Calculated properties

compound; system; functional; remark; result
amorphous InGaZnO4; "Ga atom (bonded to 4 O; 3.18 Å from the defect) at an O vacancy (charge +2; the missing O was bonded to 3 In; nearest metals In at 2.1 Å, In at 2.2 Å, In at 2.4 Å, Ga at 3.2 Å and In at 3.3 Å)"; HSE06 on r²SCAN geometries; "such values missed their lab check; a learned potential made the glass; the sign means little, as η is near 1"; C_Q (e²qQ/h) of ⁷¹Ga -15.2 MHz
the reactant complex of the gas-phase ligand exchange Pt(CH3)2(CO)2 + AlH3 → PtH(CH3)(CO)2 + AlH2(CH3); singlet; ωB97M-V//ωB97X-D3(BJ); not checked against measurements; ΔH_298 with respect to the isolated reactants -47.2 kJ/mol
a single Ag adatom on Au(111) under 3% of biaxial compression; -; transition-state theory on PBEsol with r²SCAN+rVV10's prefactor; "not checked against measurements; only a scale, as the barrier is under 3 kT"; "single-path hopping rate in the most favorable direction at 25 °C 1.3e+11 s⁻¹; single-path hopping rate in the most favorable direction at 100 °C 2.1e+11 s⁻¹; single-path hopping rate in the most favorable direction at 250 °C 3.6e+11 s⁻¹; single-path hopping rate in the most favorable direction at 400 °C 4.9e+11 s⁻¹"
pristine W(110); band of the symmetric N-C stretch of CH3 bonded to N (one mode per cell) at the reacting site after the step SiMe3(NMe2) → SiMe3* + NMe2*, supercell cross-section 1.1 nm²; r²SCAN+rVV10; "such values missed their lab check in r2SCAN+rVV10; the product may have lower forms"; "vibrational frequency in the harmonic approximation 916 cm-1; harmonic vibrational frequency upon H-to-D isotopic substitution 789 cm-1"
O vacancy near the interface of HfO2/SiO2 on Si(001) (model 2); depth 3.1 Å into a-HfO2 from the second SiO2–HfO2 interface (interface 3), bonded to 3 Hf; HSE06 hybrid DFT; "one site in one model; a nearby site is lower; a lower state of another sort isn't counted; includes a wider rearrangement of the stack; not converged with the cell's size; a lower structure may be missing; this method missed its lab check"; "+2/+1 trap level above the silicon valence band edge 0.66 eV; thermodynamic transition level (+2/+1), energy below the conduction band minimum of Si 0.46 eV; (+2/+1) charge transition level above the VBM of amorphous HfO2 3.63 eV; EC − Et (+2/+1, a-HfO2) 1.92 eV; (+2/+1) charge transition level above the VBM of amorphous SiO2 4.25 eV; EC − Et (+2/+1, a-SiO2) 3.22 eV"
atomic H adsorbed on Al-terminated γ-TiAl(110) precovered with 8.8 C per nm²; cell cross-section 1.37 nm^2; rev-vdW-DF2; "the surface itself rearranges; the layer rearranges into a lower form than its reference; the layer has a lower arrangement that the search missed; may include a further rebuilding of the surface; the layer is metastable"; "Δφ on adsorption 0.05 eV; highest harmonic vibrational frequency of the adsorbate 1348 cm-1"
interstitial C near the interface of Al2O3 on 4H-SiC(0001); 3.6 Å into the 4H-SiC from interface 2, the C face, (000-1), of 4H-SiC against Al2O3, bonded to 1 C + 3 Si at charge +2, bonded to 1 C + 3 Si at charge -2; r2SCAN meta-GGA; "one site in one model; shallow levels aren't counted; includes a wider rearrangement of the stack"; "favored charge state with the Fermi energy at the 4H-SiC VBM 2 e; stable charge state for EF at the 4H-SiC conduction band minimum -2 e"
fluorinated (110) surface of rutile SnO2 bearing 9.3 F atoms per nm²; reaction Sn* + 4 F* + 3 Al(CH3)3(g) → Sn vacancy + SnF(CH3)3(g) + 3 AlF(CH3)2(g) at a top Sn atom (originally bonded to 5 O and 1 F), 1.29 nm^2 surface supercell; rev-vdW-DF2//r²SCAN+rVV10; "r2SCAN+rVV10 missed its lab check on which materials etch; sensitive to the slab's thickness"; ΔE_rxn per atom removed (overall reaction) 0.29 eV
amorphous oxide of Ga and Zn in the atomic ratio 1:1; "O atom (of a hydroxyl; neighbours Zn at 1.92 Å (which has 3 O), Zn at 1.96 Å (4 O), Zn at 2.38 Å (6 O); H at 0.977 Å; 0.98 Å from the defect) at interstitial H (charge -1; as a hydroxyl; nearest metals Zn at 2.4 Å, Zn at 2.5 Å, Ga at 2.6 Å, Ga at 2.7 Å and Zn at 2.7 Å)"; LAK ΔSCF on r²SCAN geometries; "a learned potential made the glass; metals trap two of the electrons; includes a lasting rearrangement of the glass; without the cell's charged background, about 0.2 eV higher per unit of positive charge"; O 1s chemical shift in binding energy, referenced to the average of all O sites in the defect-free film 0.23 eV
ZnEt2 adsorbed on bare amorphous HfO2; molecularly adsorbed at 0.84 per nm²; r²SCAN+rVV10; "one small patch, and a learned potential made the glass; at best metastable, as a reacted form is lower in r2SCAN+rVV10"; "Bader net charge on the adsorbed molecule or its fragments 0.08 e; adsorption-induced vacuum level shift -0.08 eV"
clean GaAs(110) surface; "etch step *Ga + *AsH2 + HCl(g) → *Ga-Cl + AsH3(g) (HCl turning AsH2 into AsH3; once the site has reacted with 2 HCl), supercell cross-section 1.35 nm²"; HSE06-D3(BJ)//r²SCAN+rVV10; its k-points omit Γ, so the gap may be too wide; "calculated gap between the highest occupied and lowest unoccupied levels of the thin slab before reaction, including surface states 2.06 eV; HOMO level of the slab before the etch step (E_vac = 0) -6.16 eV; slab LUMO energy vs. vacuum before the reaction step -4.10 eV; calculated HOMO–LUMO gap of the thin slab at the transition state, including surface states 2.05 eV; calculated post-step slab gap (thin slab, incl. surface states, free of gaseous products) 1.99 eV; E_HOMO − E_vac of the slab (after the step, any gaseous product desorbed) -6.54 eV"
perovskite-phase CaTiO3 with Nd occupying 4 of the Ca sites and Al occupying 4 of the Ti sites in 8 formula units; single SQS, zero stress, space group P1, pseudocubic axes with a ≤ b ≤ c; DFT-LDA; not checked against measurements; "unit-cell dimension a 3.739 Å; b-axis lattice constant 3.753 Å; unit-cell edge length c 3.759 Å; formula-unit volume 52.74 Å³"
α-Al2O3(0001) slab with O exchanged for 2 F at a density of 10.2 per nm², starting from the clean surface; recoil ejection of AlF from the surface, collective outward-normal kick to AlF including bridging ligands, 1 Al-O, 3 Al-F and 1 F-Al surface bonds, Al 2.74 Å below the highest atom, 1.37 nm² cell, 0 K; r2SCAN meta-GGA; -; "initial length of the Al–O bond to the surface 1.73 Å; ⟨d(Al-F)⟩ to the surface before the kick 1.79 Å; initial length of the F–Al bond to the surface 1.82 Å; length of the group's internal Al-F bond before the kick 1.79 Å; Σq_Bader of the group before the kick 1.68 e; pre-kick Bader charge of the kicked Al 2.53 e"
α-cristobalite SiO2(101) surface with 4.9 single silanol groups per nm²; "O atom (in C5H5MgO3; bonded to 2 O) of the adsorbed product of the step O-Mg(C5H5)* + O3 → O-Mg(C5H5O3)* (earlier: MgCp2 binds at O-H and loses Cp as CpH), surface coverage 0.61 nm⁻²"; r²SCAN ΔSCF on r²SCAN+rVV10 geometries; "not checked against measurements; the product may have lower forms; less sure, as electrons probably drifted into a level that the hole pulls down"; "O 1s XPS binding-energy shift relative to O bonded to 2 O in O3 gas -7.97 eV; final-state part of the O 1s core-level shift relative to O bonded to 2 O in gas-phase O3 -2.58 eV"
hydroxylated (0001) surface of wurtzite-type ZnO, bearing 5.6 bridging OH groups per square nanometre; reaction OH* + N2H4 → NHNH2* + H2O (surface group's replacement), periodic surface cell, 1.08 nm²; RPBE//r²SCAN+rVV10; "not checked against measurements; a more strongly bound state lies off this path; the polar slab has an unscreened field"; energy of adsorption before reaction, with negative values for bound states -0.71 eV
step H2* + Br* → HBr* + H* on Mo(321) with a preadsorbed Br coverage of 7.2 nm⁻²; cell cross-section 1.11 nm^2; harmonic transition-state theory on RPBE//rev-vdW-DF2; "the barrier may be too high, as the path starts above the reactants' lowest state; the layer rearranges into a higher form than its reference, and a lower one may exist; only an estimate, as no saddle converged"; "log₁₀(k1/s⁻¹), forward step, per site with θ = 1 for each adsorbed reactant, T = 200 °C -14.1; log₁₀(k1/s⁻¹), forward step, per site with θ = 1 for each adsorbed reactant, T = 300 °C -9.4; log₁₀(k1/s⁻¹), forward step, per site with θ = 1 for each adsorbed reactant, T = 400 °C -6.0; log10(k_rev/s⁻¹) at 300 °C, per site at unit coverages -3.4"